reaction dmpd* → CH3C(CH)CHC(CH2)CH3* + H* on Ru(10-15), dmpd: 2,4-dimethylpentadienyl by harmonic transition-state theory on rev-vdW-DF2 (remark: this method missed its lab check on barriers) -> log10 of the forward rate constant in s⁻¹ (200 °C) 6.3, log10 of the forward rate constant in s⁻¹ (300 °C) 7.6, log10 of the forward rate constant in s⁻¹ (400 °C) 8.5, log10 of the backward rate constant in s⁻¹ (300 °C, per site at unit coverages) 8.7
surface reaction CCHCHCHCO_ads → CCHCHCHC_ads + O_ads on single-crystal Rh(111) by harmonic transition-state theory on r2SCAN+rVV10//rev-vdW-DF2 (remark: the same calculation in rev-vdW-DF2 missed its lab check on barriers; the slab's lower magnetic state isn't used) -> log10 of the forward rate constant in s⁻¹ (200 °C) -2.2, log10 of the forward rate constant in s⁻¹ (300 °C) 0.6, log10 of the forward rate constant in s⁻¹ (400 °C) 2.5, log10 of the backward rate constant in s⁻¹ (300 °C, per site at unit coverages) -2.8
surface reaction CH$_{2}$NH$_{2}$_ads → CHNH$_{2}$_ads + H_ads on single-crystal Cu(111) by harmonic transition-state theory on rev-vdW-DF2 (remark: this method missed its lab check on barriers) -> log10 of the forward rate constant in s⁻¹ (200 °C) 4.2, log10 of the forward rate constant in s⁻¹ (300 °C) 5.9, log10 of the forward rate constant in s⁻¹ (400 °C) 7.0, log10 of the backward rate constant in s⁻¹ (300 °C, per site at unit coverages) 8.6
cyclo[C(CH$_{2}$CH$_{3}$)(SiI$_{2}$)CHCHCHCH](ads) → cyclo[C(CH$_{2}$CH$_{3}$)(SiI)CHCHCHCH](ads) + I(ads) on the mixed Ru/Si-terminated (110) surface of CsCl-structured RuSi by harmonic transition-state theory on RPBE//rev-vdW-DF2 -> log10 of the forward rate constant in s⁻¹ (200 °C) 3.0, log10 of the forward rate constant in s⁻¹ (300 °C) 4.3, log10 of the forward rate constant in s⁻¹ (400 °C) 5.3, log10 of the backward rate constant in s⁻¹ (300 °C, per site at unit coverages) 5.9
H transfer from adsorbed CH$_{3}$CCHC to the Ni/Si-terminated NiSi(010) surface (unit cell with b < a < c) to give CH$_{2}$CCHC* and H* by harmonic transition-state theory on RPBE//rev-vdW-DF2 -> log10 of the forward rate constant in s⁻¹ (200 °C) 1.7, log10 of the forward rate constant in s⁻¹ (300 °C) 3.6, log10 of the forward rate constant in s⁻¹ (400 °C) 4.9, log10 of the backward rate constant in s⁻¹ (300 °C, per site at unit coverages) 6.4
cyclo[CCHCHCHCHCH]* + * → cyclo[CCCHCHCHCH]* + H* over Mo(110) by harmonic transition-state theory on RPBE//rev-vdW-DF2 -> log10 of the forward rate constant in s⁻¹ (200 °C) 5.0, log10 of the forward rate constant in s⁻¹ (300 °C) 6.5, log10 of the forward rate constant in s⁻¹ (400 °C) 7.5, log10 of the backward rate constant in s⁻¹ (300 °C, per site at unit coverages) -1.8
Ir(acac)(CO)$_{2}$* → Ir(CO)$_{2}$* + acac* on Ir(211), acac: acetylacetonate by harmonic transition-state theory on RPBE//rev-vdW-DF2 (remark: the barrier may be too low, as DFT didn't follow the whole path) -> log10 of the forward rate constant in s⁻¹ (200 °C) 13.0, log10 of the forward rate constant in s⁻¹ (300 °C) 13.1, log10 of the forward rate constant in s⁻¹ (400 °C) 13.1, log10 of the backward rate constant in s⁻¹ (300 °C, per site at unit coverages) 4.4, log10 of the reaction probability per collision from the gas (300 °C) 0.0
the reaction MoOCl4* → MoOCl3* + Cl* on Si-terminated tetragonal MoSi2(112) precovered with 12.1 O per nm², 1.24 nm² cell by harmonic transition-state theory on rev-vdW-DF2 (remark: this method missed its lab check on clean surfaces' barriers; the surface itself rearranges; an adsorbed state may be short-lived; it may split as it lands; the layer has a lower arrangement that the search missed; may include a further rebuilding of the surface) -> log10 of the forward rate constant in s⁻¹ (200 °C) 9.3, log10 of the forward rate constant in s⁻¹ (300 °C) 10.3, log10 of the forward rate constant in s⁻¹ (400 °C) 11.0
AlFI$_{2}$* dissociation to AlI$_{2}$* + F* on the NiAl(110) surface exposing both Al and Ni by harmonic transition-state theory on rev-vdW-DF2 (remark: this method missed its lab check on barriers; a bond is so stretched that an adsorbate may be little more than its pieces) -> log10 of the forward rate constant in s⁻¹ (200 °C) 4.3, log10 of the forward rate constant in s⁻¹ (300 °C) 5.9, log10 of the forward rate constant in s⁻¹ (400 °C) 7.0
reaction cyclo[C(CH2)CCCHCH]* → CH2C(C)CHCHC* on Sc/Si-terminated ScSi(010) (axes c < a < b) by harmonic transition-state theory on optB88-vdW//rev-vdW-DF2 (remark: the same calculation in rev-vdW-DF2 missed its lab check on barriers) -> log10 of the forward rate constant in s⁻¹ (200 °C) 3.2, log10 of the forward rate constant in s⁻¹ (300 °C) 5.0, log10 of the forward rate constant in s⁻¹ (400 °C) 6.3, log10 of the backward rate constant in s⁻¹ (300 °C) 8.8
the reaction Ti(CH3NCH2)(N(CH3)2)2(Cp)* → Ti(N(CH3)2)2(Cp)* + CH3NCH2* on Al-terminated γ-TiAl(110) by harmonic transition-state theory on RPBE//rev-vdW-DF2 (remark: may include the slab's own magnetism; the program warned about an electronic state) -> log10 of the forward rate constant in s⁻¹ (200 °C) 5.9, log10 of the forward rate constant in s⁻¹ (300 °C) 6.9, log10 of the forward rate constant in s⁻¹ (400 °C) 7.6, log10 of the backward rate constant in s⁻¹ (300 °C, per site at unit coverages) -0.3
dissociation of adsorbed Co(CO)$_{4}$ into adsorbed Co(CO)$_{3}$ and CO on the Si-terminated CoSi$_{2}$(111) surface precovered with 16.1 silicon atoms per nm², simulation cell of 1.12 nm² in the surface plane by harmonic transition-state theory on r2SCAN+rVV10//rev-vdW-DF2 (remark: the same calculation in rev-vdW-DF2 missed its lab check on clean surfaces' barriers; the barrier may be too high, as the path starts above the reactants' lowest state) -> log10 of the forward rate constant in s⁻¹ (200 °C) 4.9, log10 of the forward rate constant in s⁻¹ (300 °C) 6.2, log10 of the forward rate constant in s⁻¹ (400 °C) 7.2, log10 of the backward rate constant in s⁻¹ (300 °C, per site at unit coverages) 10.6, log10 of the reaction probability per collision from the gas (300 °C) 0.0
surface reaction SiHCl$_{3}$_ads → SiHCl$_{2}$_ads + Cl_ads on single-crystal W(110) by harmonic transition-state theory on optB88-vdW//rev-vdW-DF2 (remark: the same calculation in rev-vdW-DF2 missed its lab check on barriers; it probably has a faster way to split; the saddle is mainly another motion than the bond's breaking) -> log10 of the forward rate constant in s⁻¹ (200 °C) 11.2, log10 of the forward rate constant in s⁻¹ (300 °C) 11.4, log10 of the forward rate constant in s⁻¹ (400 °C) 11.5, log10 of the backward rate constant in s⁻¹ (300 °C, per site at unit coverages) -11.4, log10 of the reaction probability per collision from the gas (300 °C) -0.3
CH$_{3}$N(CH)CHCHNCH$_{3}$* dissociation into CH$_{3}$NCHCH* and CH$_{3}$NCH* on the Co/Si-terminated CoSi(100) surface by harmonic transition-state theory on r2SCAN+rVV10//rev-vdW-DF2 (remark: the same calculation in rev-vdW-DF2 missed its lab check on barriers; the slab's lower magnetic state isn't used) -> log10 of the forward rate constant in s⁻¹ (200 °C) 1.4, log10 of the forward rate constant in s⁻¹ (300 °C) 3.4, log10 of the forward rate constant in s⁻¹ (400 °C) 4.8, log10 of the backward rate constant in s⁻¹ (300 °C, per site at unit coverages) -0.2
Al(CH$_{3}$)$_{2}$Cl* dissociation into Al(CH$_{3}$)Cl* and CH$_{3}$* on the Al/Rh-terminated RhAl(110) surface by harmonic transition-state theory on RPBE//rev-vdW-DF2 -> log10 of the forward rate constant in s⁻¹ (200 °C) 12.6, log10 of the forward rate constant in s⁻¹ (300 °C) 12.6, log10 of the forward rate constant in s⁻¹ (400 °C) 12.6, log10 of the backward rate constant in s⁻¹ (300 °C, per site at unit coverages) 10.5, log10 of the reaction probability per collision from the gas (300 °C) -1.2
reaction TiCpCl3* + SiCl3* → TiCpCl2* + SiCl4* on Si-terminated TiSi(210) (axes b < c < a) by harmonic transition-state theory on rev-vdW-DF2 (remark: this method missed its lab check on barriers) -> log10 of the forward rate constant in s⁻¹ (200 °C, per site at unit coverages) 0.1, log10 of the forward rate constant in s⁻¹ (300 °C, per site at unit coverages) 2.5, log10 of the forward rate constant in s⁻¹ (400 °C, per site at unit coverages) 4.1, log10 of the backward rate constant in s⁻¹ (300 °C, per site at unit coverages) 13.1
AlH$_{2}$Cl* dissociation to AlH$_{2}$* + Cl* on the Al$_{3}$Sc(111) surface exposing both Al and Sc by harmonic transition-state theory on optB88-vdW//rev-vdW-DF2 (remark: the same calculation in rev-vdW-DF2 missed its lab check on barriers; the saddle has no imaginary mode on a rigid slab) -> log10 of the forward rate constant in s⁻¹ (200 °C) 12.1, log10 of the forward rate constant in s⁻¹ (300 °C) 12.2, log10 of the forward rate constant in s⁻¹ (400 °C) 12.2, log10 of the backward rate constant in s⁻¹ (300 °C, per site at unit coverages) 9.1, log10 of the reaction probability per collision from the gas (300 °C) 0.0
SiF$_{2}$N(CH$_{3}$)$_{2}$(ads) → SiFN(CH$_{3}$)$_{2}$(ads) + F(ads) on Si-terminated C54-phase TiSi$_{2}$(111) by harmonic transition-state theory on optB88-vdW//rev-vdW-DF2 (remark: the same calculation in rev-vdW-DF2 missed its lab check on barriers) -> log10 of the forward rate constant in s⁻¹ (200 °C) 4.9, log10 of the forward rate constant in s⁻¹ (300 °C) 6.5, log10 of the forward rate constant in s⁻¹ (400 °C) 7.6, log10 of the backward rate constant in s⁻¹ (300 °C, per site at unit coverages) 13.1